Computed values

Nb$_2$TiMo$_2$ (space group I4/mmm, tetragonal) / PET-OMat-S (machine-learned potential) / lowest optical phonon at the zone centre (negative if imaginary): 87.71 cm⁻¹
Ta$_8$AlGaGe$_2$ (space group P422, tetragonal), +2.4% biaxial strain in the (001) plane / r2SCAN / lowest optical phonon at the zone centre (negative if imaginary): 88.85 cm⁻¹